Relaxed structures from a DFT study of V on Al's site at the threading edge (a-type) dislocation in AlN (P63mc)

They can include metastable forms and reference structures, such as a clean host or a free molecule. Learned potentials proposed many of the starting structures, and made any amorphous part.

The defect in the dipole's cell (Al339N340V, net moment 2 μB), relaxed in r2SCAN:
680
Lattice="26.4386 0 -0.0002 1.6211 26.9622 -0.0001 0 0 9.9566" pbc="T T T"
Al 18.103 19.367 0.005
Al 16.919 22.144 0.001
Al 20.033 22.032 0.074
N 8.991 9.063 1.821
N 22.218 16.217 1.839
N 23.549 19.038 1.827
N 20.954 19.116 1.816
N 18.899 0.202 1.903
N 22.167 0.159 1.9
N 25.466 0.252 1.898
N 2.353 0.416 1.897
N 15.584 0.375 1.902
N 5.678 0.589 1.899
N 12.264 0.569 1.902
N 8.972 0.664 1.901
N 20.555 2.828 1.896
N 23.79 2.831 1.895
N 0.623 2.929 1.896
N 17.308 2.912 1.899
N 3.939 3.095 1.898
N 14.008 3.086 1.9
N 7.302 3.302 1.902
N 10.654 3.302 1.903
N 18.999 5.526 1.894
N 22.179 5.482 1.891
N 25.367 5.518 1.892
N 2.153 5.639 1.897
N 15.793 5.65 1.899
N 5.447 5.855 1.905
N 12.51 5.868 1.907
N 8.985 6.25 1.933
N 20.659 8.192 1.883
N 23.724 8.181 1.882
N 17.617 8.298 1.884
N 26.779 8.269 1.882
N 3.34 8.456 1.879
N 14.633 8.485 1.882
N 6.218 8.743 1.857
N 11.765 8.763 1.857
N 22.199 10.881 1.873
N 25.186 10.93 1.873
N 19.22 10.967 1.876
N 1.694 11.115 1.876
N 16.285 11.165 1.88
N 4.598 11.365 1.871
N 13.383 11.395 1.873
N 7.493 11.619 1.858
N 10.487 11.629 1.858
N 20.732 13.616 1.864
N 23.684 13.582 1.86
N 17.827 13.847 1.878
N 26.6 13.774 1.869
N 3.068 14.019 1.874
N 14.914 14.063 1.878
N 5.995 14.234 1.87
N 8.99 14.314 1.87
N 11.985 14.253 1.873
N 25.087 16.411 1.856
N 19.357 16.511 1.872
N 1.537 16.678 1.872
N 16.448 16.738 1.881
N 4.479 16.877 1.875
N 13.499 16.907 1.88
N 7.477 16.983 1.876
N 10.499 16.993 1.878
N 26.349 19.325 1.866
N 18.08 19.392 1.885
N 2.868 19.508 1.877
N 5.906 19.629 1.881
N 15.097 19.554 1.886
N 8.98 19.679 1.883
N 12.054 19.653 1.885
N 24.08 21.819 1.889
N 20.202 21.903 1.897
N 27.366 22.038 1.893
N 16.941 22.124 1.901
N 4.168 22.206 1.89
N 7.372 22.307 1.89
N 10.555 22.329 1.892
N 13.736 22.268 1.895
N 22.144 24.429 1.91
N 25.497 24.531 1.901
N 18.777 24.63 1.905
N 2.398 24.712 1.896
N 15.464 24.826 1.901
N 5.697 24.874 1.895
N 12.201 24.95 1.898
N 8.958 24.965 1.896
V 22.304 20.671 2.268
Al 18.919 2.015 2.476
Al 22.171 1.969 2.475
Al 25.443 2.051 2.476
Al 2.312 2.208 2.476
Al 15.626 2.178 2.477
Al 5.649 2.392 2.477
Al 12.299 2.377 2.477
Al 8.976 2.479 2.477
Al 20.579 4.627 2.477
Al 23.779 4.63 2.477
Al 0.565 4.722 2.478
Al 17.371 4.713 2.478
Al 3.838 4.883 2.481
Al 14.112 4.88 2.481
Al 7.196 5.093 2.501
Al 10.758 5.097 2.5
Al 19.104 7.324 2.481
Al 22.188 7.278 2.479
Al 25.279 7.314 2.479
Al 1.91 7.431 2.482
Al 16.053 7.445 2.483
Al 4.91 7.621 2.485
Al 13.069 7.636 2.485
Al 7.739 7.928 2.491
Al 10.25 7.94 2.493
Al 20.686 9.983 2.478
Al 23.707 9.97 2.477
Al 17.694 10.094 2.48
Al 26.713 10.062 2.478
Al 3.229 10.254 2.477
Al 14.754 10.287 2.479
Al 6.13 10.519 2.474
Al 11.856 10.539 2.475
Al 8.992 10.762 2.473
Al 22.2 12.658 2.473
Al 25.19 12.711 2.473
Al 19.222 12.752 2.477
Al 1.685 12.91 2.474
Al 16.305 12.965 2.478
Al 4.595 13.154 2.474
Al 13.392 13.184 2.477
Al 7.51 13.371 2.477
Al 10.474 13.379 2.478
Al 23.699 15.342 2.466
Al 20.719 15.382 2.47
Al 17.837 15.643 2.477
Al 26.605 15.561 2.469
Al 3.065 15.813 2.474
Al 14.924 15.857 2.479
Al 6.004 16.009 2.477
Al 11.978 16.027 2.479
Al 8.99 16.084 2.478
Al 22.225 17.948 2.459
Al 25.024 18.188 2.458
Al 19.456 18.306 2.474
Al 1.445 18.472 2.471
Al 16.538 18.532 2.481
Al 4.418 18.661 2.475
Al 13.548 18.692 2.48
Al 7.454 18.764 2.476
Al 10.509 18.774 2.478
Al 18.509 21.148 2.463
Al 25.796 21.06 2.454
Al 2.602 21.279 2.466
Al 15.29 21.334 2.475
Al 5.797 21.41 2.471
Al 12.125 21.437 2.476
Al 8.967 21.463 2.474
Al 23.864 23.607 2.465
Al 20.415 23.68 2.47
Al 27.217 23.819 2.468
Al 17.069 23.914 2.476
Al 4.085 23.99 2.471
Al 7.345 24.096 2.473
Al 10.573 24.121 2.475
Al 13.801 24.059 2.476
Al 22.149 26.267 2.473
Al 25.457 26.334 2.474
Al 18.828 26.434 2.474
Al 2.346 26.502 2.474
Al 15.507 26.626 2.476
Al 5.668 26.668 2.474
Al 8.957 26.765 2.475
Al 12.22 26.752 2.475
N 7.708 7.839 4.344
N 10.281 7.846 4.345
N 8.994 10.732 4.33
N 23.71 15.311 4.339
N 20.701 15.351 4.346
N 22.211 17.88 4.314
N 25.032 18.149 4.329
N 18.916 2.035 4.388
N 22.171 1.988 4.387
N 25.444 2.074 4.385
N 2.314 2.237 4.386
N 15.623 2.204 4.388
N 5.654 2.42 4.391
N 12.295 2.403 4.393
N 8.977 2.502 4.393
N 20.58 4.639 4.381
N 23.778 4.643 4.381
N 0.562 4.739 4.382
N 17.374 4.726 4.384
N 3.834 4.905 4.387
N 14.116 4.899 4.388
N 7.215 5.127 4.395
N 10.744 5.127 4.395
N 19.109 7.32 4.373
N 22.188 7.278 4.372
N 25.275 7.313 4.371
N 1.897 7.423 4.369
N 16.068 7.434 4.372
N 4.879 7.597 4.364
N 13.101 7.609 4.365
N 20.683 9.972 4.366
N 23.708 9.961 4.364
N 26.719 10.047 4.365
N 17.688 10.077 4.368
N 3.236 10.233 4.365
N 14.75 10.265 4.368
N 6.135 10.491 4.355
N 11.853 10.509 4.356
N 22.198 12.642 4.357
N 19.206 12.731 4.362
N 25.203 12.69 4.357
N 1.702 12.887 4.362
N 16.293 12.946 4.368
N 4.611 13.132 4.362
N 13.38 13.162 4.365
N 7.52 13.35 4.353
N 10.468 13.359 4.354
N 26.62 15.536 4.354
N 17.833 15.631 4.367
N 3.078 15.792 4.363
N 14.916 15.839 4.37
N 6.013 15.995 4.363
N 11.972 16.013 4.366
N 8.991 16.072 4.363
N 19.473 18.312 4.364
N 1.442 18.454 4.362
N 16.548 18.521 4.376
N 4.418 18.654 4.369
N 13.551 18.685 4.375
N 7.455 18.761 4.371
N 10.51 18.77 4.372
N 22.45 20.61 4.411
N 25.768 21.061 4.394
N 18.494 21.165 4.385
N 2.588 21.288 4.383
N 15.295 21.341 4.387
N 5.793 21.42 4.38
N 12.128 21.444 4.382
N 8.967 21.472 4.38
N 23.833 23.627 4.395
N 20.403 23.726 4.388
N 27.209 23.845 4.385
N 17.068 23.938 4.394
N 4.084 24.014 4.384
N 7.347 24.116 4.384
N 10.575 24.137 4.385
N 13.802 24.076 4.388
N 22.144 26.289 4.394
N 25.454 26.355 4.391
N 2.347 26.532 4.386
N 18.823 26.467 4.389
N 5.672 26.696 4.387
N 15.503 26.653 4.391
N 8.96 26.788 4.388
N 12.219 26.774 4.389
Al 5.435 5.864 4.941
Al 12.524 5.876 4.94
Al 8.986 6.307 4.862
Al 8.992 9.004 4.943
Al 23.521 18.988 4.929
Al 23.968 21.797 4.95
Al 18.896 0.233 4.965
Al 22.17 0.183 4.963
Al 25.468 0.277 4.963
Al 2.355 0.445 4.963
Al 15.576 0.409 4.966
Al 5.679 0.614 4.962
Al 12.26 0.594 4.964
Al 8.971 0.684 4.962
Al 20.556 2.847 4.964
Al 17.308 2.936 4.963
Al 23.792 2.852 4.963
Al 0.623 2.953 4.962
Al 3.939 3.122 4.96
Al 14.007 3.112 4.961
Al 7.302 3.33 4.955
Al 10.653 3.328 4.955
Al 19.004 5.536 4.962
Al 22.18 5.493 4.962
Al 25.364 5.531 4.961
Al 2.143 5.652 4.957
Al 15.803 5.66 4.958
Al 20.66 8.19 4.965
Al 23.724 8.18 4.964
Al 17.621 8.29 4.966
Al 26.777 8.264 4.964
Al 3.335 8.442 4.965
Al 14.641 8.469 4.966
Al 6.222 8.708 4.956
Al 11.761 8.726 4.957
Al 22.199 10.871 4.965
Al 25.194 10.918 4.965
Al 19.212 10.953 4.967
Al 1.704 11.097 4.964
Al 16.277 11.146 4.966
Al 4.611 11.343 4.963
Al 13.372 11.371 4.965
Al 7.505 11.59 4.962
Al 10.477 11.599 4.962
Al 20.723 13.597 4.965
Al 23.691 13.563 4.963
Al 17.818 13.829 4.965
Al 26.615 13.753 4.961
Al 3.084 13.997 4.963
Al 14.901 14.041 4.967
Al 6.009 14.214 4.964
Al 11.973 14.232 4.967
Al 8.991 14.298 4.964
Al 22.218 16.185 4.952
Al 25.091 16.384 4.955
Al 19.369 16.501 4.962
Al 1.543 16.657 4.962
Al 16.445 16.718 4.971
Al 4.485 16.861 4.966
Al 13.494 16.89 4.971
Al 7.48 16.973 4.967
Al 10.496 16.982 4.968
Al 21.04 19.119 4.989
Al 26.316 19.296 4.964
Al 18.106 19.376 4.981
Al 2.852 19.498 4.968
Al 15.106 19.543 4.976
Al 5.9 19.626 4.968
Al 12.056 19.648 4.971
Al 8.979 19.678 4.969
Al 16.924 22.145 4.979
Al 27.342 22.051 4.962
Al 4.159 22.22 4.965
Al 7.369 22.319 4.966
Al 10.554 22.339 4.968
Al 13.734 22.278 4.97
Al 22.142 24.464 4.969
Al 25.489 24.543 4.964
Al 2.394 24.737 4.964
Al 18.758 24.68 4.977
Al 5.696 24.897 4.965
Al 15.457 24.852 4.97
Al 8.958 24.984 4.965
Al 12.198 24.968 4.966
Al 20.044 22.03 5.069
N 6.218 8.742 6.835
N 11.765 8.764 6.836
N 8.991 9.063 6.8
N 4.598 11.365 6.849
N 7.493 11.619 6.836
N 10.487 11.629 6.837
N 20.731 13.615 6.842
N 23.685 13.576 6.838
N 26.602 13.769 6.847
N 5.995 14.234 6.849
N 8.99 14.314 6.848
N 22.221 16.198 6.807
N 25.092 16.398 6.833
N 19.372 16.53 6.85
N 23.575 19.008 6.803
N 26.355 19.319 6.844
N 18.897 0.208 6.881
N 22.165 0.158 6.879
N 25.463 0.247 6.877
N 2.352 0.415 6.875
N 15.579 0.383 6.879
N 5.677 0.589 6.877
N 12.263 0.571 6.88
N 8.972 0.664 6.88
N 20.555 2.828 6.874
N 23.789 2.83 6.874
N 0.622 2.927 6.875
N 17.308 2.914 6.877
N 3.939 3.095 6.876
N 14.006 3.089 6.878
N 7.301 3.302 6.88
N 10.653 3.303 6.881
N 18.999 5.527 6.872
N 22.179 5.482 6.869
N 25.367 5.518 6.87
N 2.153 5.638 6.875
N 15.792 5.651 6.877
N 5.447 5.855 6.884
N 12.509 5.87 6.885
N 8.985 6.25 6.911
N 20.659 8.192 6.861
N 23.724 8.18 6.86
N 17.617 8.298 6.863
N 26.779 8.268 6.86
N 3.341 8.455 6.858
N 14.634 8.486 6.86
N 22.199 10.88 6.851
N 25.187 10.928 6.851
N 19.22 10.967 6.854
N 1.694 11.113 6.854
N 16.286 11.167 6.858
N 13.383 11.396 6.852
N 17.831 13.853 6.856
N 3.069 14.018 6.852
N 14.915 14.064 6.856
N 11.986 14.253 6.851
N 1.538 16.677 6.851
N 16.45 16.741 6.859
N 4.479 16.877 6.853
N 13.501 16.907 6.858
N 7.478 16.983 6.854
N 10.5 16.993 6.856
N 21.007 19.197 6.862
N 18.082 19.404 6.859
N 2.87 19.509 6.854
N 5.907 19.629 6.859
N 15.098 19.554 6.865
N 8.98 19.679 6.861
N 12.054 19.653 6.863
N 23.993 21.787 6.878
N 20.101 21.963 6.876
N 27.357 22.038 6.868
N 16.919 22.13 6.88
N 4.166 22.206 6.868
N 7.371 22.307 6.868
N 10.553 22.33 6.87
N 13.73 22.269 6.873
N 22.129 24.435 6.889
N 25.484 24.515 6.88
N 2.394 24.709 6.874
N 18.762 24.656 6.886
N 15.459 24.831 6.879
N 5.696 24.874 6.873
N 8.957 24.965 6.874
N 12.199 24.951 6.876
Al 23.703 15.334 7.445
Al 20.719 15.38 7.449
Al 26.61 15.554 7.448
Al 22.232 17.917 7.412
Al 25.044 18.168 7.437
Al 19.477 18.339 7.439
Al 22.555 20.513 7.406
Al 25.8 21.05 7.423
Al 18.49 21.166 7.44
Al 2.6 21.279 7.443
Al 5.797 21.41 7.449
Al 23.834 23.597 7.442
Al 20.391 23.69 7.449
Al 27.212 23.817 7.447
Al 4.084 23.99 7.449
Al 25.452 26.326 7.45
Al 18.919 2.018 7.455
Al 22.171 1.968 7.453
Al 25.441 2.048 7.454
Al 2.311 2.208 7.455
Al 15.624 2.182 7.456
Al 5.649 2.391 7.455
Al 12.298 2.379 7.456
Al 8.976 2.48 7.455
Al 20.579 4.628 7.456
Al 23.779 4.629 7.455
Al 0.564 4.721 7.456
Al 17.37 4.714 7.457
Al 3.837 4.883 7.459
Al 14.111 4.882 7.459
Al 7.196 5.093 7.48
Al 10.757 5.098 7.478
Al 19.104 7.324 7.459
Al 22.188 7.278 7.457
Al 25.279 7.313 7.458
Al 1.91 7.43 7.461
Al 16.053 7.446 7.462
Al 4.91 7.621 7.463
Al 13.069 7.637 7.463
Al 7.74 7.928 7.469
Al 10.251 7.941 7.471
Al 20.686 9.982 7.456
Al 23.707 9.97 7.455
Al 17.694 10.095 7.458
Al 26.714 10.061 7.456
Al 3.23 10.253 7.455
Al 14.755 10.288 7.457
Al 6.13 10.519 7.452
Al 11.856 10.539 7.453
Al 8.992 10.762 7.451
Al 22.2 12.657 7.45
Al 25.192 12.708 7.451
Al 19.222 12.752 7.455
Al 1.687 12.908 7.452
Al 16.307 12.969 7.455
Al 4.596 13.154 7.453
Al 13.393 13.185 7.455
Al 7.51 13.37 7.456
Al 10.474 13.38 7.456
Al 17.845 15.654 7.452
Al 3.067 15.812 7.452
Al 14.926 15.858 7.457
Al 6.004 16.009 7.455
Al 11.979 16.027 7.458
Al 8.99 16.084 7.456
Al 1.452 18.47 7.451
Al 16.544 18.535 7.459
Al 4.42 18.662 7.453
Al 13.548 18.692 7.458
Al 7.455 18.764 7.454
Al 10.51 18.773 7.456
Al 15.282 21.336 7.453
Al 12.123 21.437 7.454
Al 8.966 21.463 7.452
Al 17.064 23.92 7.451
Al 7.345 24.096 7.452
Al 10.572 24.121 7.453
Al 13.799 24.06 7.454
Al 22.145 26.269 7.451
Al 18.822 26.447 7.454
Al 2.345 26.5 7.452
Al 15.505 26.63 7.454
Al 5.667 26.667 7.452
Al 8.957 26.765 7.453
Al 12.219 26.753 7.454
N 25.275 7.313 9.349
N 1.897 7.423 9.348
N 16.068 7.434 9.35
N 4.879 7.597 9.342
N 13.101 7.609 9.343
N 7.708 7.839 9.322
N 10.281 7.846 9.323
N 20.683 9.972 9.344
N 23.709 9.961 9.343
N 26.72 10.047 9.343
N 17.687 10.077 9.346
N 3.236 10.233 9.343
N 14.75 10.265 9.346
N 6.135 10.491 9.333
N 11.853 10.509 9.335
N 8.994 10.732 9.309
N 22.198 12.641 9.335
N 19.206 12.729 9.34
N 25.204 12.689 9.335
N 1.703 12.887 9.341
N 16.291 12.943 9.346
N 4.611 13.132 9.34
N 13.38 13.162 9.343
N 7.52 13.35 9.331
N 10.467 13.359 9.332
N 20.701 15.349 9.326
N 23.711 15.308 9.32
N 26.621 15.534 9.333
N 17.827 15.624 9.342
N 3.079 15.792 9.342
N 14.914 15.838 9.348
N 6.013 15.995 9.341
N 11.971 16.013 9.344
N 8.991 16.072 9.341
N 22.226 17.863 9.269
N 25.036 18.146 9.31
N 19.448 18.288 9.322
N 1.445 18.454 9.341
N 4.419 18.654 9.347
N 7.455 18.761 9.349
N 18.917 2.036 9.367
N 22.171 1.988 9.365
N 25.444 2.074 9.363
N 2.314 2.238 9.364
N 15.622 2.204 9.368
N 5.654 2.42 9.37
N 12.294 2.403 9.371
N 8.977 2.502 9.371
N 20.58 4.639 9.36
N 23.778 4.643 9.359
N 0.562 4.739 9.36
N 17.374 4.726 9.362
N 3.834 4.905 9.365
N 14.116 4.899 9.367
N 7.215 5.127 9.373
N 10.744 5.127 9.374
N 19.109 7.32 9.351
N 22.188 7.278 9.35
N 16.544 18.52 9.354
N 13.549 18.684 9.353
N 10.51 18.77 9.351
N 22.527 20.597 9.394
N 25.787 21.063 9.356
N 18.488 21.161 9.376
N 2.592 21.289 9.36
N 15.292 21.34 9.367
N 5.794 21.42 9.358
N 12.128 21.444 9.361
N 8.967 21.472 9.358
N 23.838 23.629 9.368
N 20.4 23.729 9.377
N 27.212 23.845 9.364
N 17.067 23.938 9.372
N 4.084 24.015 9.362
N 7.347 24.116 9.362
N 10.575 24.137 9.363
N 13.802 24.076 9.367
N 22.144 26.289 9.373
N 25.455 26.357 9.366
N 2.348 26.532 9.364
N 18.822 26.47 9.371
N 5.672 26.696 9.365
N 15.503 26.653 9.37
N 8.96 26.789 9.366
N 12.219 26.774 9.367
Al 8.986 6.307 9.84
Al 18.898 0.232 9.943
Al 22.171 0.184 9.941
Al 25.468 0.278 9.94
Al 2.355 0.446 9.942
Al 15.576 0.409 9.945
Al 5.679 0.614 9.941
Al 12.26 0.594 9.942
Al 8.971 0.684 9.94
Al 20.556 2.847 9.942
Al 17.308 2.935 9.941
Al 23.792 2.852 9.941
Al 0.623 2.953 9.94
Al 3.939 3.122 9.938
Al 14.007 3.112 9.94
Al 7.302 3.33 9.933
Al 10.653 3.327 9.933
Al 19.004 5.536 9.94
Al 22.18 5.493 9.941
Al 25.364 5.53 9.939
Al 2.143 5.652 9.935
Al 15.803 5.66 9.936
Al 5.435 5.864 9.919
Al 12.523 5.876 9.919
Al 20.66 8.19 9.943
Al 23.724 8.18 9.943
Al 17.621 8.289 9.944
Al 26.777 8.264 9.943
Al 3.335 8.441 9.943
Al 14.64 8.468 9.944
Al 6.222 8.708 9.935
Al 11.761 8.726 9.935
Al 8.992 9.004 9.921
Al 22.199 10.87 9.944
Al 25.194 10.918 9.943
Al 19.212 10.952 9.945
Al 1.705 11.097 9.942
Al 16.276 11.145 9.944
Al 4.611 11.342 9.941
Al 13.371 11.371 9.943
Al 7.505 11.59 9.94
Al 10.477 11.599 9.941
Al 20.722 13.594 9.944
Al 23.692 13.561 9.942
Al 17.815 13.825 9.942
Al 26.615 13.752 9.94
Al 3.084 13.997 9.941
Al 14.9 14.04 9.945
Al 6.009 14.214 9.943
Al 11.973 14.232 9.945
Al 8.99 14.298 9.943
Al 22.219 16.18 9.939
Al 25.093 16.382 9.935
Al 19.36 16.487 9.939
Al 1.544 16.657 9.941
Al 16.443 16.716 9.948
Al 4.485 16.861 9.945
Al 13.493 16.89 9.949
Al 7.479 16.973 9.945
Al 10.496 16.982 9.947
Al 21.016 19.047 9.928
Al 23.524 18.969 9.93
Al 26.319 19.298 9.943
Al 2.853 19.498 9.947
Al 5.9 19.626 9.947
Al 12.055 19.648 9.95
Al 8.978 19.678 9.947
Al 24.027 21.81 9.943
Al 27.351 22.052 9.943
Al 4.161 22.22 9.944
Al 7.369 22.319 9.945
Al 10.554 22.339 9.946
Al 13.733 22.278 9.95
Al 22.149 24.463 9.946
Al 25.493 24.549 9.941
Al 2.396 24.738 9.943
Al 5.697 24.897 9.943
Al 15.457 24.852 9.947
Al 8.958 24.984 9.943
Al 12.198 24.968 9.945
Al 15.104 19.542 9.954
Al 18.756 24.682 9.951
